Simulation summary

F absorbed interstitially below the stepped Ir(211) surface, 4 F* per cell, areal density 5.5 nm⁻², weakest-binding one moved to its minimum-energy site in the first 2.15 Å under the surface, other F* staying adsorbed by rev-vdW-DF2 (remark: a host atom moved far off its site; metastable, as a structure with a displaced host atom lies lower) → z(F) − z(top atoms of clean surface) -2.01 angstrom, shortest d(F–Ir) 2.08 angstrom, shortest distance from this fluorine atom to another fluorine atom of the layer 5.18 angstrom, F Bader charge -0.61 e